CoSi (P213), randomly placed interstitial C atoms, 3.1 per 100 lattice sites, begun with parallel moments / r2SCAN on PBEsol geometries (remark: the interstitials may not be on their most stable site; this functional tends to overestimate metals' moments) / magnetic moment magnitude averaged over atoms: 0.01 μB / largest absolute magnetic moment on any atom: 0.50 μB
pristine (110) facet of rutile-phase GeO2, etch step *Ge + *OH + HCl(g) → *Ge-Cl + H2O(g) (HCl turning OH into H2O; once the site has reacted with 1 HCl), 1.07 nm² cell / HSE06-D3(BJ)//r2SCAN+rVV10 (remark: not checked against measurements; sensitive to the slab's thickness) / binding energy of the reactant to the surface (negative if bound): -0.55 eV / ΔE_rxn with reactants and products at infinite separation: 1.43 eV / overall reaction energy at the best site identified (reactants and products both separated): 0.50 eV / adsorbed product complex energy with respect to the isolated reactants: -0.64 eV
bare monoclinic ZrO2(001), ordered monolayer of the alcohol C8H18O (R-OH → RO* + H*, R = octyl, H* on a surface anion), 3.73 molecules per nm², 1 per cell / optB88-vdW on rev-vdW-DF2 geometries (remark: not checked against measurements; the surface may rebuild to a lower form) / energy change per molecule on reaction of the gas with the uncoated surface (negative if energy is released): -2.84 eV
amorphous In-Ga-O with In:Ga = 1:5, Ga atom (with a share of the trapped electrons; neighbours O at 1.89, 1.90 and 2.03 Å; nearest metal In at 2.62 Å; 2.48 Å from the defect) at interstitial H (charge -1; as a hydroxyl; nearest metals Ga at 2.5 Å, Ga at 2.5 Å, Ga at 2.6 Å, Ga at 2.6 Å and Ga at 3.0 Å) / DFT (r2SCAN) (remark: a learned potential made the glass; metals trap two of the electrons, and in HSE06 such forms are almost never as stable as charge +1) / increase in s-electron count within the atomic sphere relative to the same atom without the defect: 0.15
acid hydrolysis of the Si–Ge bond in the SiGe cluster model Si(GeH3)3-GeH3 by aqueous H3O⁺, 3 further explicit waters, etchant at 1 mol/L, direct path with no adduct / LC-ωPBE-D3(BJ)/SMD//B3LYP-D4 (remark: this method missed its lab check; probably too high, as the hydronium must stay beside the bond; ωB97M-V's barriers for Ge and SiGe are far above those from measured etch rates) / Gibbs free energy barrier at 25 °C (largest rise from the reactants or any preceding minimum): 204.3 kJ/mol / log10(k_Eyring/s⁻¹) per bond at 25 °C with 1 mol/L etchant: -23.0
shorted MIM capacitor with a wurtzite AlN(0001) dielectric and W(110) electrodes, 8 cation planes thick, bcc W strained to fit the film, abrupt single-domain model, polarized from bottom to top, with one N vacancy in the layer of cation plane 4 from the bottom, one per 42 Å², neutral cell, planes counted from the interface that the polarization points away from / r2SCAN+rVV10 (remark: not checked against measurements) / layer-projected DOS at the Fermi energy, cation layer 1: 0.010 per eV per cation / layer-projected DOS at the Fermi energy, cation layer 2: 0.0010 per eV per cation / layer-projected DOS at the Fermi energy, cation layer 3: 0.00021 per eV per cation / layer-projected DOS at the Fermi energy, cation layer 4: 0.00020 per eV per cation / layer-projected DOS at the Fermi energy, cation layer 5: 5.4e-05 per eV per cation / layer-projected DOS at the Fermi energy, cation layer 6: 0.00047 per eV per cation
monoclinic hafnium oxide (P2_1/c), vacancy–W defect pair (Va_O–W_Hf), on the O site with 4 Hf neighbours at a mean 2.20 Å, net spin 2 μB at charge 0 and 3 μB at charge -1, in a metastable form at charge -1 / hybrid DFT (HSE06) (remark: such values missed their lab check) / Franck–Condon relaxation energy in charge state 0 after a vertical transition from charge state -1: 0.84 eV / mean number of phonons emitted (Huang–Rhys factor) on relaxing in charge state 0 from the charge -1 geometry: 25 / effective harmonic phonon energy of the q = 0 potential energy curve in the 0/-1 configuration coordinate diagram: 26 meV / effective harmonic phonon energy of the q = -1 potential energy curve in the 0/-1 configuration coordinate diagram: 26 meV
amorphous indium gallium zinc oxide with an atomic ratio of In:Ga:Zn = 1:2:1, H atom (of a hydroxyl; nearest O at 0.969 and 1.94 Å; its O has Ga at 1.88 Å (which has 5 O), Ga at 1.98 Å (5 O)) at interstitial H (charge -1; as a hydroxyl; nearest metals Ga at 2.3 Å, Ga at 2.3 Å, Zn at 2.8 Å, Zn at 3.0 Å and In at 3.0 Å) / LAK on r2SCAN geometries (remark: such values missed their lab check, which had only other elements; a learned potential made the glass; metals trap two of the electrons, and in HSE06 such forms are almost never as stable as charge +1; includes a lasting rearrangement of the glass) / ²H C_Q: 0.280 MHz / EFG asymmetry parameter η: 0.08